Within PBEsol, Zr3NiIn2 in P-3m1 is found to have a D(E) averaged from about 0.2 eV below to about 0.2 eV above EF of 1.092 states/eV per atom, a spin polarization ratio near the Fermi energy of -7.67 % and a maximum spin magnetic moment on a single atom of 0.105 μ_B.
Within PBEsol, Li3AlGa2O6 in P-31m is found to have a mass density of 4.458 g/cm3, a nearest-neighbor distance averaged over all atoms of 2.001 angstrom, an a-axis lattice constant of 4.938 angstrom, a cell length c of 4.995 angstrom and a mean Li-site bond distance (CN = 2) of 2.167 angstrom.
NbW in Fd-3m (-3% strain along [001], no Poisson relaxation) was studied in HSE06, where its lowest zone-center optical phonon frequency (negative if imaginary) equals 182.0 cm-1.
Ta2WV in P4/mmm was studied in PET-OMAD-S (machine-learned potential), where its K0 equals 195 GPa.